Q: What does rev-vdW-DF2 give for Au single atom on defective free-standing 1H-TaS2 monolayer with one missing Ta atom (at its deepest site)?
A: The distance from the sheet's mid-plane is 0.23 Å, the Bader charge of Au is 0.17 e, the Hirshfeld moment of Au is 0.00 μB, the net spin moment is 0 μB, the shortest Au-S distance is 2.41 Å and the shortest Au-Ta distance is 3.00 Å.

Q: What does r2SCAN+rVV10 give for one Ni adatom on free-standing graphene with a V2(H)4 divacancy, i.e. one H bonded to each of the 4 rim atoms (at its deepest site)?
A: The distance from the sheet's mid-plane is 0.26 Å, the Bader charge of Ni is 0.59 e, the Hirshfeld moment of Ni is 0.00 μB, the net spin moment is 0 μB, the shortest Ni-H distance is 1.64 Å and the shortest Ni-C distance is 1.92 Å.

Task: estimate the r2SCAN+rVV10 result for one In atom on an unsupported 1H-MoS2 monolayer in which a single Mo is replaced with Nb (where it lands) (remark: this method missed its lab check).
Answer: distance from the sheet's mid-plane 3.70 Å

Q: What does r2SCAN+rVV10 give for single Mn atom on free-standing monolayer 1H-MoSe2 with a V_MoSe6 vacancy complex (one Mo and its six Se neighbours missing) (at the transition state for passing through)?
A: The distance from the sheet's mid-plane is 0.21 Å, the Bader charge of Mn is 0.60 e, the Hirshfeld moment of Mn is 4.53 μB, the net spin moment is 3 μB, the shortest Mn-Mo distance is 3.00 Å and the deformation energy of the sheet is 1.02 eV.

Task: estimate the r2SCAN+rVV10 result for one Au atom adsorbed on 2% biaxially tensile-strained free-standing pristine monolayer 1H-WSe2 (at the transition state for passing through).
Answer: distance from the sheet's mid-plane 0.00 Å, Bader charge of Au -0.25 e, Hirshfeld moment of Au 0.02 μB, net spin moment 1 μB, shortest Au-Se distance 2.57 Å and shortest Au-W distance 2.60 Å

Q: What does r2SCAN+rVV10 give for one Au atom on free-standing monolayer 1T-ZrS2 with two S vacancies, one in each face and as close as they can be (at the transition state for passing through)?
A: The distance from the sheet's mid-plane is 0.05 Å, the Bader charge of Au is -0.69 e, the Hirshfeld moment of Au is 0.01 μB, the net spin moment is 1 μB, the shortest Au-Zr distance is 2.59 Å and the deformation energy of the sheet is 0.56 eV.

Q: What does r2SCAN+rVV10 give for single Au adatom on a free-standing pristine 1H-MoS2 monolayer (where it lands) (remark: this method missed its lab check)?
A: The distance from the sheet's mid-plane is 3.84 Å.

Task: estimate the r2SCAN+rVV10 result for free-standing defect-free h-BN monolayer with one Ni adatom, at 2% biaxial tensile strain (at the transition state for passing through).
Answer: distance from the sheet's mid-plane 0.34 Å, Bader charge of Ni 0.18 e, Hirshfeld moment of Ni 0.00 μB, net spin moment 0 μB, shortest Ni-B distance 1.78 Å and shortest Ni-N distance 1.79 Å

Q: What does r2SCAN+rVV10 give for one Mg atom on free-standing single-layer h-BN from which one hexagonal ring of six atoms is removed (where it lands) (remark: this method missed its lab check)?
A: The distance from the sheet's mid-plane is 0.00 Å.

Task: estimate the r2SCAN+rVV10 result for Mg single atom + V_Se(top) + V_Se(bottom), same column, in free-standing 1H-MoSe2 monolayer (at the transition state for passing through).
Answer: distance from the sheet's mid-plane 0.00 Å, Bader charge of Mg 1.47 e, Hirshfeld moment of Mg 0.03 μB, net spin moment 0 μB, shortest Mg-Mo distance 2.54 Å and shortest Mg-Se distance 2.77 Å

Q: What does r2SCAN+rVV10 give for one Zr atom on free-standing graphene with a six-atom hole (one ring) whose 6 rim atoms each carry one H (at the transition state for passing through)?
A: The distance from the sheet's mid-plane is 0.81 Å, the Bader charge of Zr is 1.26 e, the Hirshfeld moment of Zr is 1.40 μB, the net spin moment is 2 μB, the shortest Zr-H distance is 2.08 Å and the shortest Zr-C distance is 2.25 Å.

Task: estimate the r2SCAN+rVV10 result for one Ru atom on free-standing graphene with a six-atom hole (one ring) whose 6 rim atoms are replaced by O (where it lands) (remark: this method missed its lab check).
Answer: distance from the sheet's mid-plane 0.04 Å

Q: What does r2SCAN+rVV10 give for one Bi atom on free-standing monolayer 1H-MoSe2 with two neighbouring empty Se columns (where it lands) (remark: this method missed its lab check)?
A: The distance from the sheet's mid-plane is 2.02 Å.

Task: estimate the r2SCAN+rVV10 result for one Ir atom on free-standing graphene with a trivacancy (where it lands) (remark: this method missed its lab check).
Answer: distance from the sheet's mid-plane 0.00 Å

Task: estimate the r2SCAN+rVV10 result for single Y atom on a pristine 2D InSe sheet, one monolayer thick and freestanding (at the transition state for passing through).
Answer: distance from the sheet's mid-plane 0.00 Å, Bader charge of Y 1.80 e, Hirshfeld moment of Y 0.05 μB, net spin moment 1 μB, shortest Y-Se distance 2.91 Å and shortest Y-In distance 3.07 Å

Q: What does r2SCAN+rVV10 give for one He atom on free-standing graphene with a six-atom hole (one ring) (at the transition state for passing through)?
A: The distance from the sheet's mid-plane is 0.01 Å, the lateral distance from the defect's centre is 0.00 Å, the Bader charge of He is -0.02 e, the shortest distance from the guest He to the sheet's C is 2.93 Å, the widening of the opening (mean in-plane move of the nearest atoms away from the guest) is 0.00 Å and the largest displacement of an atom of the sheet is 0.00 Å.

Q: What does r2SCAN+rVV10 give for a lone Mg atom on a free-standing graphene membrane with a 21.8° tilt grain boundary consisting of pentagons and heptagons (where it lands) (remark: this method missed its lab check)?
A: The distance from the sheet's mid-plane is 1.94 Å.

Q: What does r2SCAN+rVV10 give for one Ti atom on free-standing pristine monolayer 1H-MoS2, at 4% biaxial tension (where it lands) (remark: this method missed its lab check)?
A: The distance from the sheet's mid-plane is 2.92 Å.

Q: What does r2SCAN+rVV10 give for one Pt adatom on free-standing graphene with a V2(H)4 divacancy, i.e. one H bonded to each of the 4 rim atoms (where it lands) (remark: this method missed its lab check)?
A: The distance from the sheet's mid-plane is 2.19 Å.

Task: estimate the r2SCAN+rVV10 result for one Pd atom on free-standing pristine monolayer InSe (where it lands) (remark: this method missed its lab check).
Answer: distance from the sheet's mid-plane 2.48 Å

Q: What does r2SCAN+rVV10 give for single Ni atom on a pristine 2D InSe sheet, one monolayer thick and freestanding (at its deepest site)?
A: The distance from the sheet's mid-plane is 0.45 Å, the Bader charge of Ni is -0.33 e, the Hirshfeld moment of Ni is 0.00 μB, the net spin moment is 0 μB, the shortest Ni-In distance is 2.54 Å and the shortest Ni-Se distance is 2.58 Å.

Q: What does r2SCAN+rVV10 give for single Pt atom on free-standing monolayer 1H-MoS2 with a V_MoS6 vacancy complex (one Mo and its six S neighbours missing) (where it lands) (remark: this method missed its lab check)?
A: The distance from the sheet's mid-plane is 0.00 Å.

Task: estimate the r2SCAN+rVV10 result for single Ti adatom on a free-standing pristine 1H-MoSe2 monolayer (where it lands) (remark: this method missed its lab check).
Answer: distance from the sheet's mid-plane 3.17 Å

Q: What does r2SCAN+rVV10 give for Sr single atom on suspended monolayer h-BN containing a four-atom vacancy cluster (N + 3 nearest neighbours) (at its deepest site)?
A: The distance from the sheet's mid-plane is 0.51 Å, the Bader charge of Sr is 1.64 e, the Hirshfeld moment of Sr is 0.06 μB, the net spin moment is 4 μB, the shortest Sr-N distance is 2.58 Å and the shortest Sr-B distance is 2.90 Å.

Q: What does r2SCAN+rVV10 give for one Ni atom on free-standing monolayer 1H-MoS2 with two S vacancies, one in each face and as close as they can be, at 2% biaxial tension (at the transition state for passing through) (remark: the top is a crossing of two electronic states)?
A: The distance from the sheet's mid-plane is 0.42 Å, the Bader charge of Ni is -0.51 e, the shortest Ni-Mo distance is 2.20 Å and the deformation energy of the sheet is 1.95 eV.

Q: What does r2SCAN+rVV10 give for lone magnesium atom on a free-standing one-layer 1T-TiS2 membrane with two S vacancies, one in each face and as near each other as possible (at the transition state for passing through)?
A: The distance from the sheet's mid-plane is 0.00 Å, the Bader charge of Mg is 1.63 e, the Hirshfeld moment of Mg is 0.00 μB, the net spin moment is 0 μB, the shortest Mg-S distance is 2.52 Å and the shortest Mg-Ti distance is 2.71 Å.

Q: What does r2SCAN+rVV10 give for single Cd atom on freestanding graphene containing a V6 pore (one missing hexagon) (where it lands) (remark: this method missed its lab check)?
A: The distance from the sheet's mid-plane is 0.00 Å.

Q: What does r2SCAN+rVV10 give for single palladium atom on free-standing monolayer 1H-MoS2 with O in place of both S atoms of one column (at the transition state for passing through)?
A: The distance from the sheet's mid-plane is 0.00 Å, the Bader charge of Pd is -0.08 e, the Hirshfeld moment of Pd is 0.00 μB, the net spin moment is 0 μB, the shortest Pd-S distance is 2.27 Å and the shortest Pd-Mo distance is 2.31 Å.

Q: What does r2SCAN+rVV10 give for one W atom on free-standing pristine monolayer 1H-WSe2 (at the transition state for passing through)?
A: The distance from the sheet's mid-plane is 2.39 Å, the Bader charge of W is 0.68 e, the Hirshfeld moment of W is 1.24 μB, the net spin moment is 2 μB, the shortest W-Se distance is 2.34 Å and the shortest W-W distance is 2.51 Å.

Q: What does r2SCAN+rVV10 give for single Fe atom on unsupported graphene with a six-carbon pore, one hexagon in size, whose 6 pore-edge atoms are substituted by O (where it lands) (remark: this method missed its lab check)?
A: The distance from the sheet's mid-plane is 0.08 Å.

Task: estimate the r2SCAN+rVV10 result for one In atom on free-standing graphene with a divacancy whose 4 rim atoms are replaced by N (where it lands) (remark: this method missed its lab check).
Answer: distance from the sheet's mid-plane 1.36 Å

Task: estimate the r2SCAN+rVV10 result for an isolated Y atom on suspended single-layer h-BN with a V_B defect whose 3 nearest-neighbour atoms are replaced by O (where it lands) (remark: this method missed its lab check).
Answer: distance from the sheet's mid-plane 1.87 Å